Calculated properties

Crystal, Case, Functional, Remark, Ionization energy [eV]
ordered WSe₁.₅S₀.₅, "ultrathin sheet, biaxial strain ε∥ = +0.5%", PBEsol, doubtful, 5.45